Computed values

An O atom (bonded to 3 Ga; 3.10 Å from the defect) at an O vacancy holding one H (charge -1; as H on metal; the missing O was bonded to 3 Ga; nearest metals Ga at 1.6 Å, Ga at 1.8 Å, Ga at 2.5 Å, Ga at 3.4 Å and Ga at 3.6 Å) in In-Ga-O in the amorphous phase (In:Ga at. ratio 1:5) was studied in DFT (r2SCAN) (remark: such values missed their lab check; a learned potential made the glass; metals trap two of the electrons, and in HSE06 such forms are almost never as stable as charge +1), where its quadrupole coupling C_Q of ¹⁷O equals 6.10 MHz and its field-gradient asymmetry η equals 0.30. An O atom (bonded to 2 In, 1 Ga and 1 Zn at 1.88 to 2.37 Å) in amorphous indium gallium zinc oxide with an atomic ratio of In:Ga:Zn = 2:1:3 (defect-free quenched configuration #3) was studied in DFT (r2SCAN) (remark: such values missed their lab check; a learned potential made the glass), where its quadrupole coupling C_Q of ¹⁷O equals 1.39 MHz and its field-gradient asymmetry η equals 0.05.